Compound; Case; Functional; Remark; Result
gaseous Sc(NH2)3; name: triamidoscandium; CCSD(T)//ωB97X-D3(BJ); "not checked against measurements; the ion is at best metastable"; "adiabatic electron affinity 0.15 eV; anion vertical detachment energy 0.43 eV"
the reaction SiH3OC(CH3)(CHC(CH3)(O))* → SiH2OC(CH3)(CHC(CH3)(O))* + H* on Si-terminated PtSi(011) (axes b < a < c); -; r2SCAN+rVV10//rev-vdW-DF2; "not checked against measurements; a lower, chelated state may have been missed"; ΔE of reaction with adsorbates at infinite separation -1.05 eV
a free-standing (011) film of 10 cation layers cut from polar orthorhombic (Pca21) ZrO2; polar axis c, bare, faces named by its polarization as cut; LDA on r2SCAN+rVV10 geometries; "not checked against measurements; the film left that phase as it relaxed, and what it became depends on the search"; "surface excess energy per unit area relative to the parent crystal, averaged over both sides 1.490 J m⁻²; ΔE vs. bulk monoclinic (P21/c) 392.0 meV per cation; vacuum-level shift on going from the negatively to the positively polarised face 0.00 eV"
tetragonal HfO2; Mo interstitial defect (Mo_i); G0W0@r2SCAN + r2SCAN relaxation energies; "a lower state may be missing; less sure for a partly filled d or f shell; a charge may not be stable; the host's gap may be too narrow; not converged with the cell's size; not checked against measurements"; "ε(+2/+1) − E_v 4.63 eV; ε(+1/0) − E_v 4.73 eV"
a-WO3 with 4.1 OH/nm² (W native oxide model); "reaction [C4H9O3P]H* + MoCl5 → [C4H9O3P]MoCl4* + HCl at a full inhibitor layer of butylphosphonic acid (bound by BuPO3H2 + OH* → PC4H10O3* + H2O; 1.4 per nm²), 1.46 nm² cell"; r2SCAN+rVV10; "not checked against measurements; a chelated product may be lower; one patch of a glass that a learned potential made"; reaction energy from the separated reactants to the separated products 0.41 eV
amorphous SiCN:H with a hydrogen content of 39 at.% (simulation cell Si36N22C28H54); reaction Si-H + HF → Si-F + H2 of one molecule with one Si-H bond, at one 1.5 Å bond picked as typical, with the attacked Si bonded to 1 H, 1 N and 2 C, and the leaving H to 1 Si; r2SCAN on r2SCAN+rVV10 geometries; "barely checked against measurements; the glass is a bond-switching model; probably about 0.2 eV too low, to judge by coupled cluster on molecules"; "ΔE‡ (relative to the separated gas molecule and glass) 1.21 eV; barrier height from the molecule's lowest-energy configuration adjacent to the bond 1.44 eV"
low-density a-InGaZnO4 model with ρ = 4.75 g·cm⁻³; "O atom (bonded to 2 In and 1 Zn; to 3 In without the defect; 3.31 Å from the defect) at interstitial H (charge -1; as a hydroxyl; nearest metals Ga at 2.5 Å, Zn at 2.7 Å, In at 2.8 Å, In at 3.1 Å and In at 3.1 Å)"; LAK on r2SCAN geometries; "such values missed their lab check; a learned potential made the glass; metals trap two of the electrons, and in HSE06 such forms are almost never as stable as charge +1; includes a lasting rearrangement of the glass"; NQCC C_Q for ¹⁷O 3.82 MHz
gas-phase dissociation c-C5F10⁻ → C5F9⁻ (SMILES F[C]1C(F)(F)C(F)(F)C(F)(F)C1(F)F) + F; parent molecule: decafluorocyclopentane; ωB97M-V//ωB97X-D3(BJ); not checked against measurements; dissociation energy D_0 2.34 eV